First-principles data

At the rev-vdW-DF2 level, cyclo[CH(SiCl3)CHCHCHCH]* → cyclo[CH(SiCl2)CHCHCHCH]* + Cl* on C54-type TiSi2(111) with Si termination shows a Cl-Si distance in the transition state (breaking bond) of 2.38 Å, a magnitude of the transition state's imaginary frequency (rigid slab) of 79 cm-1, a net Bader charge on the adsorbate in the transition state of -0.38 e and a zero-point correction to the forward barrier of -0.04 eV.
At the rev-vdW-DF2 level, SiCl2I2(a) → SiClI2(a) + Cl(a) on the Si-terminated (10-12) face of TaSi2 shows a Cl-Si distance in the transition state (breaking bond) of 2.17 Å, a magnitude of the transition state's imaginary frequency (rigid slab) of 76 cm-1, a net Bader charge on the adsorbate in the transition state of -0.19 e and a zero-point correction to the forward barrier of -0.01 eV.
At the rev-vdW-DF2 level, the reaction SiBr2Cl* → SiBr2* + Cl* on Si-terminated NbSi2(10-12) shows a Cl-Si distance in the transition state (breaking bond) of 2.40 Å, a magnitude of the transition state's imaginary frequency (rigid slab) of 23 cm-1, a net Bader charge on the adsorbate in the transition state of -0.63 e and a zero-point correction to the forward barrier of -0.01 eV.
At the rev-vdW-DF2 level, SiClI* → SiI* + Cl* on the Si-terminated tetragonal WSi2(112) surface shows a Cl-Si distance in the transition state (breaking bond) of 2.29 Å, a magnitude of the transition state's imaginary frequency (rigid slab) of 71 cm-1, a net Bader charge on the adsorbate in the transition state of -0.35 e and a zero-point correction to the forward barrier of -0.02 eV.
At the rev-vdW-DF2 level, the reaction SiClI* → SiI* + Cl* on Si-terminated ZrSi2(021) (axes c < a < b) (remark: the saddle is mainly another motion than the bond's breaking) shows a Cl-Si distance in the transition state (breaking bond) of 2.32 Å, a magnitude of the transition state's imaginary frequency (rigid slab) of 13 cm-1, a net Bader charge on the adsorbate in the transition state of -0.47 e and a zero-point correction to the forward barrier of -0.01 eV.
At the rev-vdW-DF2 level, SiHCl3* → SiHCl2* + Cl* on the Si-terminated tetragonal MoSi2(112) surface shows a Cl-Si distance in the transition state (breaking bond) of 2.26 Å, a magnitude of the transition state's imaginary frequency (rigid slab) of 161 cm-1, a net Bader charge on the adsorbate in the transition state of -0.29 e and a zero-point correction to the forward barrier of -0.06 eV.